Calculated properties

crystal, space group, case, method, result, lab value
HfMoCN, "R3m, #160", -, PET-OMat-S (machine-learned potential), average volume per atom 11 Å3/atom, -
HfO2, Pca21, +1.5% biaxial strain in the (001) plane, DFT-PBEsol, a-axis length 5.283 Å; b lattice parameter 5.073 Å; unit-cell edge length c 4.975 Å; density 10.49 g/cm^3; average distance from each atom to its closest neighbor 2.065 Å; shortest Hf–X distance (X in the first shell) 2.039 Å, unstrained HfO2 (phase not stated): density = 10.108 g/cm³ (X-ray diffraction)